Calculated properties

PaMnSi2 (space group Pnma), (210) surface | r2SCAN+rVV10 | work function 3.91 eV
triclinic AgBi3O36Ta12 (space group #1) | r2SCAN | volume 13.0 Å³/atom